DFT results

The (100) surface plane of Sr2PtI [P21/m] (slab thickness = 12.3 Å) was studied in MACE-MPA-0 (machine-learned potential), where its surface energy γ equals 0.23 J/m2. Within DFT (PBEsol), the (100) surface plane of BaAg2Al2 [P4/nmm] (slab thickness = 4.6 Å) is found to have a surface energy γ of 0.84 J/m2. Within r2SCAN meta-GGA, the (110) surface plane of WIr3Co2 [C2/m] (slab thickness = 10.1 Å) is found to have a surface energy γ of 2.92 J/m2. Within HSE12s, the (001) surface plane of BaPtAl2 [Cmcm] (slab thickness = 7.3 Å) (remark: doubtful: it includes the strain energy of another functional's geometry) is found to have a surface energy γ of 1.01 J/m2. Within r2SCAN+rVV10, the (100) surface of Hf2TaSi2 [P4/mbm] (6.8 Å film) is found to have a surface energy γ of 3.03 J/m2. Within HSE06 hybrid DFT, the (110) surface plane of Au6CuIn2 [P42/mnm] (slab thickness = 12.5 Å) (remark: doubtful: it includes the strain energy of another functional's geometry) is found to have a surface energy γ of 0.89 J/m2. The (001) surface of CaLa2Zn [Immm] (12.3 Å film) was studied in vdW-DF-cx (remark: doubtful: it includes the strain energy of another functional's geometry), where its surface energy γ equals 1.41 J/m2. Within r2SCAN meta-GGA, the (11-20) surface of SrRuOsO6 [P312] (5.3 Å film) (remark: doubtful: it includes the strain energy of another functional's geometry) is found to have a surface energy γ of 0.77 J/m2.